{"formula": "hexagonal La2O3", "sg": "P-3m1", "case": "Y on La's site next to a vacancy of O, charge -1, spin 1/2, on the O site with 6 La at a mean 2.73 Å, about C1 symmetry, nucleus: La with 7 O at 2.31 to 2.77 Å, 3.96 Å from the atom with the most spin", "xc": "r²SCAN on HSE06 geometries", "remark": "this charge is never the stable one; the defect's images may have set the spin's place; the isotropic part lacks core polarization", "¹³⁹La isotropic hyperfine coupling constant [MHz]": 12.9, "¹³⁹La dipolar hyperfine term A_dip (A∥ = A_iso + 2A_dip) [MHz]": 0.23}
{"formula": "polar orthorhombic HfO₂", "sg": "Pca2₁, no. 29", "case": "La on the Hf site (La_Hf), charge +1, spin 1, about C1 symmetry, nucleus: La with 8 O at 2.28 to 3.03 Å, part of the defect, 4.7 Å from the atom with the most spin", "xc": "r²SCAN on HSE06 geometries", "remark": "a lower, rearranged state exists; the defect's images may have set the spin's place; the electron may be partly the host's own; the isotropic part lacks core polarization", "¹³⁹La isotropic hyperfine coupling constant [MHz]": 78.0, "¹³⁹La dipolar hyperfine term A_dip (A∥ = A_iso + 2A_dip) [MHz]": 23.2}
{"formula": "HfSiO4", "sg": "I41/amd", "case": "La on Hf's site next to P on Si's site, charge +1, spin 1/2, about C2v symmetry, nucleus: La with 8 O at 2.29 to 2.49 Å, part of the defect, 2.43 Å from the atom with the most spin", "xc": "DD-PBE0 on HSE06 geometries", "remark": "the isotropic part lacks core polarization", "¹³⁹La isotropic hyperfine coupling constant [MHz]": -81.9, "¹³⁹La dipolar hyperfine term A_dip (A∥ = A_iso + 2A_dip) [MHz]": 107}